DFT results

PdCu3Au4 (P4/mmm); DFT (r2SCAN); nearest neighbours (Cu–Au) 2.66 Å; nearest neighbours (Pd–Au) 2.82 Å
rubidium cadmium zinc fluoride Rb$_3$Cd$_2$ZnF$_9$ (P-3m1); DFT (r2SCAN); nearest neighbours (Zn–F) 2.04 Å; nearest neighbours (Cd–F) 2.21 Å; nearest neighbours (Rb–F) 3.04 Å
C8H8O4F2 (P-1); r2SCAN+rVV10; nearest neighbours (C–H) 1.08 Å; nearest neighbours (C–O) 1.21 Å; nearest neighbours (C–C) 1.34 Å; nearest neighbours (C–F) 1.34 Å
Na$_3$(CO$_3$)F (R-3c); DFT (r2SCAN); nearest neighbours (C–O) 1.29 Å; nearest neighbours (Na–F) 2.30 Å